Calculated properties

According to r2SCAN with HSE06 band edges, a vacant Mg site (Va_{Mg}) in MgZrIrIn (No. 216) (in the growth that favours it most) (remark: further charges may be stable) has a defect formation enthalpy with the Fermi energy at midgap of -0.50 eV. At the r²SCAN level, the (10-1) surface of YSc3O (P21/c) (ending in YSc2O over Sc) shows an azimuthally averaged tensile surface stress of 1.6 N/m. According to HSE, the Na2PdCl4(101) surface (No. 130) (Cl-terminated, with Cl beneath, from the bulk band edges) has an IP of 7.31 eV. According to DD-RSH-CAM, a vacant F site (Va_{F}) in SrMgZnF6 (No. 163) has an ε(0/+) − Ev of 9.51 eV, an Ec − ε(0/+) of 3.08 eV, an ε(-/0) − Ev of 9.80 eV and an Ec − ε(-/0) of 2.79 eV. At the r²SCAN level, the UReC2(111) surface (No. 62) (terminated by C (out of UC), with U, Re, C, Re, U (out of UC) and 4 C beneath) shows an atom-projected moment m of the U atoms closest to the surface of 1.25 μ_B. At the r²SCAN level, the EuZnSi(10-12) surface (No. 194) (ZnSi-terminated, with 2 Eu beneath) shows a γ_surf of 1.02 J/m². At the HSE level, a pair made of Sr on the Hf site and F on the O site (Sr_{Hf}–F_{O}) in baddeleyite-type HfO2 (remark: shallow levels aren't counted) shows a most negative stable charge state of -1 e. According to DD-RSH-CAM, Li on the Be site (Li_{Be}) in alpha-BeO (remark: further charges may be stable) has an ε(0/+) − Ev of 1.68 eV, an Ec − ε(0/+) of 10.03 eV, an ε(-/0) − Ev of 2.42 eV and an Ec − ε(-/0) of 9.29 eV. At the r²SCAN level, the (131) surface of Bi2TeO6 (Cmce) (ending in 2 O over 3 O, from the bulk band edges) shows an IP of 6.92 eV. According to r²SCAN, electron self-trapping in La2NBr2F (No. 72) (remark: no self-trapped carrier was found) has a self-trapping energy EST of 0.00 eV. According to r²SCAN, the V5Mo2(001) surface (No. 12) (terminated by half a plane of V, with V and Mo beneath) has a workfunction of 3.90 eV. According to r²SCAN, a pair made of W on the Hf site and Mg on the Hf site (W_{Hf}–Mg_{Hf}) in ordered Hf0.5Zr0.5O2 (No. 7) (an ordered alloy) (remark: some electrons of Mg_Hf–W_Hf(-5) may be the host's own; Mg_Hf–W_Hf(-5) may not be converged; some electrons of W_Hf(-3) may be the host's own) has a pairing energy for (Mg_{Hf}–W_{Hf})⁵⁻ formed from Mg_{Hf}²⁻ + W_{Hf}³⁻ (positive means attraction) of -0.66 eV. According to r²SCAN, the YBiCu2O2S2(103) surface (No. 99) (CuS-terminated, with O beneath and, on the other side, O-terminated, with Bi beneath) has a γ_avg of 0.70 J/m² and an isotropic part of the mean tensile surface stress of 0.8 N/m. According to r2SCAN+rVV10, a random solid solution of Cu2HgSnTe2.5S1.5 (No. 121) has a mean nearest-neighbor Cu–Te bond distance of 2.58 Å, a mean nearest-neighbor Cu–S bond distance of 2.30 Å, a mean nearest-neighbor Hg–Te bond distance of 2.80 Å, a mean nearest-neighbor Hg–S bond distance of 2.63 Å, a mean nearest-neighbor Sn–Te bond distance of 2.77 Å and a mean nearest-neighbor Sn–S bond distance of 2.49 Å. According to HSE, the MnPO4(010) surface (No. 62) (O-terminated, with MnPO2 beneath, from the bulk band edges) has a CBM depth below vacuum of 6.12 eV. At the r²SCAN level, the PbP7(011) surface (No. 14) (P-terminated, with Pb beneath, from the bulk band edges) shows an IP of 4.63 eV.